formula  method  remark  shortest bond from adsorbate Co to surface Al [Å]  shortest bond from adsorbate Co to surface Co [Å]  shortest bond from adsorbate P to surface Co [Å]  shortest bond from adsorbate P to surface Al [Å]  shortest bond from adsorbate H to surface Co [Å]  shortest bond from adsorbate H to surface Al [Å]
CoH(PF2)(PF3)2(ads) on CoAl(110) with Al/Co termination  rev-vdW-DF2  the program warned about an electronic state; some starts fell apart, so it may be short-lived  2.38  2.69  2.15  2.63  1.70  2.00